tetragonal La₃Ni₂Si₂N₃ (space group No. 139) by phonons alone in r²SCAN, at 300 K -> electron λ_mfp (300 K, r2SCAN, any SOC correction applied) 6.8 nm, phonon-limited electrical resistivity at room temperature (r2SCAN, including any spin-orbit correction) 27.24 uOhm cm